Simulation summary

We ran BEEF-vdW on the point defect B_C (next to 2 Al) in tetragonal Al₃Y₅C₄ [P4/mbm, no. 127] (B doping level: 12.5%) and found that its density of states within about 0.4 eV of the Fermi level is 0.353 states/eV per atom.

When the point defect Nb_Sn (site 1 of 3) in monoclinic Sn₃HfO₈ [Cm, no. 8] (1/9 substitution) is calculated with PET-OMat-S (machine-learned potential), the substitution energy is -2.27 eV.

We ran DFT-r2SCAN on InAu2Sb [P4/mmm] and found that its volume is 23.0 Å³ per atom.

We ran DFT-HSE06 on the (11-20) face of hexagonal HfNbCSn [P6₃mc, no. 186] (8.1 Å thin film) (remark: doubtful: it includes the strain energy of another functional's geometry) and found that its surface energy is 2.00 J/m².

When the (110) surface of AuZn4Ga [P4/mmm] (7.3 Å film) is calculated with r²SCAN+SOC, the calculated band gap is 0.00 eV.

When the point defect Ta_Zr (8-fold site) in tetragonal Rh₃MnZr₄ [P4/mmm, no. 123] (1/16 substitution) is calculated with DFT-r2SCAN, the density of states within about 0.4 eV of the Fermi level is 0.739 states/eV per atom.

When the (100) face of tetragonal PtIr [P4/nmm, no. 129] (9.6 Å thin film) is calculated with DFT-HSE06, the density of states within about 0.2 eV of the Fermi level is 0.867 states/eV per atom.

When tetragonal Bi₂PtRuTi₂ [I-42d, no. 122] is calculated with DFT-HSE06, the calculated band gap is 1.31 eV.

We ran DFT-PBEsol on the point defect Si_Au⁰ in orthorhombic AuYSi [Pnma, no. 62] (24-atom supercell, elemental reference states) and found that its formation energy is 0.74 eV.

We ran DFT-PBEsol on monoclinic PdY [P2₁/m, no. 11] (remark: doubtful: it relaxed to a cell whose proportions differ from the given one's by over 8%) and found that its density of states within about 0.4 eV of the Fermi level is 0.651 states/eV per atom.

When the point defect Mo_Sb in rhombohedral Cd₂YSbO₆ [R3, no. 146] (1/4 substitution) is calculated with PBE0, the net spin moment of the cell is 1 μB and the largest spin moment on one atom is 0.639 μB.

When Al substituting for Sn in NiCuSn4 [P4/mmm] (1 in 16) is calculated with DFT-r2SCAN, the density of states within about 0.4 eV of the Fermi level is 0.359 states/eV per atom.